First-principles data

Br adsorbed on clean Si(100)-p(2×2) with tilted dimers, 8.5 atoms/nm², removal of one surface atom as SiBr4(g), 1.18 nm² cell
functional: r2SCAN+rVV10
remark: not checked against measurements; a rebuilt layer, which a real surface needn't reach; an upper bound
energy of removal at the most favourable site found, using surface ligands where any are needed: 2.08 eV

clean Al(100) surface after uptake of 18.9 Cl atoms/nm², removal of one surface atom as AlCl2(g), 1.27 nm² cell
functional: r2SCAN+rVV10
remark: not checked against measurements; a rebuilt layer, which a real surface needn't reach; an upper bound
energy of removal at the most favourable site found, using surface ligands where any are needed: 1.65 eV

rearranged bare monoclinic HfO2(001) after adsorption of 8.5 HBr/nm², removal of one surface atom as H2O(g), 1.05 nm² cell
functional: HSE06//r2SCAN+rVV10
remark: not checked against measurements; a rebuilt layer, which a real surface needn't reach; an upper bound
energy of removal at the most favourable site found, using surface ligands where any are needed: 1.40 eV

AlN(10-10), with one NH2 on each top Al and one H on each top N, after adsorbing 4.3 HCl per nm², removal of one surface atom as AlCl3(g), 0.93 nm² cell
functional: RPBE//r2SCAN+rVV10
remark: not checked against measurements; an upper bound
energy of removal at the most favourable site found, using surface ligands where any are needed: 1.82 eV

initially bare Si0.5Ge0.5(100), with buckled dimers (p(2×2)), after adsorbing 13.1 Br per nm², removal of one surface atom as SiBr4(g), 1.23 nm² cell
functional: r2SCAN+rVV10
remark: not checked against measurements; a rebuilt layer, which a real surface needn't reach; an upper bound; one random arrangement of the alloy
energy of removal at the most favourable site found, using surface ligands where any are needed: 0.95 eV

initially bare a-InGaZnO4 with 3.4 HBr adsorbed per nm², removal of one surface atom as H2O(g), 1.16 nm² cell
functional: RPBE//r2SCAN+rVV10
remark: not checked against measurements; a rebuilt layer, which a real surface needn't reach; an upper bound; one patch of a glass that a learned potential made
energy of removal at the most favourable site found, using surface ligands where any are needed: 1.07 eV

TiN(100) + 16.8 F/nm² (adsorbed on the bare surface), removal of one surface atom as NF3(g), 0.71 nm² cell
functional: rev-vdW-DF2//r2SCAN+rVV10
remark: not checked against measurements; a rebuilt layer, which a real surface needn't reach; an upper bound; the slab may be too thin
energy of removal at the most favourable site found, using surface ligands where any are needed: 14.55 eV

structurally rearranged OH-functionalized amorphous Al2O3 surface following OH-to-Br ligand exchange at 5.4 nm⁻², removal of one surface atom as AlBr3(g), 1.11 nm² cell
functional: RPBE//r2SCAN+rVV10
remark: not checked against measurements; a rebuilt layer, which a real surface needn't reach; an upper bound; one patch of a glass that a learned potential made
energy of removal at the most favourable site found, using surface ligands where any are needed: 3.08 eV

clean Cu(110) surface after uptake of 2.8 Cl atoms/nm², removal of one surface atom as CuCl2(g), 0.72 nm² cell
functional: r2SCAN+rVV10
remark: not checked against measurements; an upper bound
energy of removal at the most favourable site found, using surface ligands where any are needed: 5.08 eV

HCl-treated bixbyite In2O3(111) (bare before treatment, 3.4 HCl/nm² adsorbed), removal of one surface atom as H2O(g), 1.78 nm² cell
functional: rev-vdW-DF2//r2SCAN+rVV10
remark: not checked against measurements; an upper bound
energy of removal at the most favourable site found, using surface ligands where any are needed: 0.72 eV